Simulation summary

KGaTe₂ (I4/mcm) | DFT-PBEsol | ΔE_f -0.67 eV/atom
CrTiCN (R3m), at 7.5 GPa | DFT-PBEsol | density of states within about 0.2 eV of the Fermi energy 0.706 states/eV per atom | average electron speed at the Fermi level 2.173 10⁵ m/s | spin polarisation near the Fermi level 40.65 % | maximum local spin moment 0.817 Bohr magnetons